{"compound": "Mg6ZnO7", "space_group": "R-3m, no. 166", "method": "r2SCAN meta-GGA", "computed minimum direct band gap [eV]": 4.315}